Calculated properties

| compound | space group | case | method | remark | result |
|---|---|---|---|---|---|
| a-TiO$_2$ with a surface OH coverage of 4.1 per nm² | - | reaction O-H* + Ru(EtCp)2 → O-Ru(EtCp)* + EtCpH (Ru(EtCp)2 = bis(ethylcyclopentadienyl)ruthenium) at a full inhibitor layer of pyridine (bound by pyridine + H* → C5H6N*; 1.4 per nm²), 1.46 nm² cell, gas at 10 Pa | transition-state theory on rev-vdW-DF2//r2SCAN+rVV10 | not checked against measurements; one patch of a glass that a learned potential made; the reference layer relaxed to a lower form; with estimated vibrations | Arrhenius activation energy of the reaction from the adsorbed state (250 °C) 2.27 eV; log10 of the rate constant of the reaction from the adsorbed state in s⁻¹ (250 °C) -9.1; log10 of the reverse rate constant in s⁻¹ (250 °C) 6.2; Arrhenius activation energy of desorption of the gaseous product (250 °C) 0.75 eV; log10 of the rate constant of desorption of the gaseous product in s⁻¹ (250 °C) 11.0; log10 of the reaction probability per collision (250 °C) -20.5 |
| indium gallium zinc oxide | R3m | point defect Co$_\text{In}$, ordered model, neutral | DFT-HSE06 | its small supercell probably lowers the symmetry | distance from Co to O (the 5 nearest O) 1.99 Å; stretching force constant between Co and O (the 5 nearest O) 2.6 eV/Å²; distance from Co to O (the 6th nearest O) 2.00 Å; stretching force constant between Co and O (the 6th nearest O) 2.4 eV/Å² |
| silicon | Fd-3m | in uniaxial strain normal to (110), lateral lattice held | RPBE | - | true tensile stress (at 18% tensile strain) 18.8 GPa; true tensile stress (at 21% tensile strain) 19.7 GPa; true tensile stress (at 24% tensile strain) 20.2 GPa; true tensile stress (at 27% tensile strain) 20.1 GPa; true tensile stress (at 30% tensile strain) 19.8 GPa; true tensile stress (at 33% tensile strain) 19.2 GPa |
| bare Rh(111) | - | Al atom (bonded to 3 C, and to 3 Rh of the surface) of intact adsorbed AlMe3, coverage 1.01 per nm² | r2SCAN on r2SCAN+rVV10 geometries | - | Bader charge of Al (ground state) 2.18 e; Bader charge of Al (with the core hole, counting its charge) 1.61 e; adsorbate's gain of Bader electrons with the core hole (which overstates the charge transfer) 1.30 |
| Hf(NEtMe)4 adsorbed on bare Pt(111) | - | coverage 0.60 per nm², intact | r2SCAN+rVV10 | - | deformation energy of the surface 0.27 eV; deformation energy of the adsorbate 3.27 eV; interaction energy of the deformed adsorbate and surface -7.88 eV; nonlocal dispersion term of the adsorption energy -1.63 eV |
| Li2PdIn | F-43m | - | PBEsol + Boltzmann transport with electron-phonon scattering | the same calculation in r2SCAN missed its lab check on Hall coefficients for a constant mean free path | ordinary weak-field Hall coefficient at 295 K (negative if electron-like) 0.970 ×10⁻¹⁰ m³/C; phonon-limited Hall mobility at 295 K 12 cm²/(V s) |
| SiGe (F-43m) with Sb on 1.56% of the Si sites (3.7×10²⁰ cm⁻³) | - | ordered alloy, periodic array of neutral dopants, at the undoped r2SCAN lattice | DFT-r2SCAN | the same calculation in HSE06 missed its lab check | change from spin-orbit coupling in the optical effective mass (undoped host with as many electrons in rigid bands) 0.0 % |
| HF$_2$⁻-induced splitting of SiH(GeH$_3$)(OH)-GeH$_3$ (SiGe model cluster) at its Si–Ge bond under aqueous conditions | - | 3 further explicit waters, etchant at 1 mol/L, associative path | r2SCAN-D4/SMD//B3LYP-D4 | this method missed its lab check; in ωB97M-V/SMD it lies below a neighboring minimum, so is no barrier from that side | Gibbs energy of the fourth transition state relative to the separated reactants (H transfer, 25 °C) 18.0 kJ/mol |